First-principles data

According to DFT-r2SCAN, W2Fe21B6 (Fm-3m) has a maximum local moment m_max of 3.11 Bohr magnetons, a Js of 1.78 T, a magnitude of the spin polarization at the Fermi level of 2 % and a lowest energy among non-FM spin configurations, referenced to FM of 49 meV per magnetic atom. According to r2SCAN+rVV10, La2Ni2Te5 (C2) (remark: the magnetic order is undecided) has a maximum local moment m_max of 0.13 Bohr magnetons, a Js of 0.00 T, a magnitude of the spin polarization at the Fermi level of 4 % and a lowest energy among non-FM spin configurations, referenced to FM of 1 meV per magnetic atom. At the DFT-r2SCAN level, Ge2V3S6 (R-3) shows a maximum local moment m_max of 2.29 Bohr magnetons, a Js of 0.00 T and a lowest energy among non-FM spin configurations, referenced to FM of -153 meV per magnetic atom. According to r2SCAN+rVV10, GaNbWS5 (P1) has a maximum local moment m_max of 1.07 Bohr magnetons.